HSE06 (relaxed in HSE06) run on fluorine interstitial in a-InGaZnO4, fluoride site at q = -1, bond lengths F–Ga 1.88 Å and F–In 2.39 Å, E_F at the CBM, referenced to ½F2 (remark: a learned potential made the glass; not checked against measurements; one site in one model; includes a lasting rearrangement of the glass) finished: E_f (q = -1) = -3.34 eV